Computed values

HSE run on scheelite-type ZrGeO₄ finished: theoretical least direct gap = 5.98 eV, theoretical band gap with spin-orbit coupling = 5.82 eV, density = 6.07 g/cm³, energy above competing phases = -15 meV/atom
HSE run on monoclinic Bi₃SbTe₆ (space group P2₁/m, monoclinic) finished: theoretical least direct gap = 1.00 eV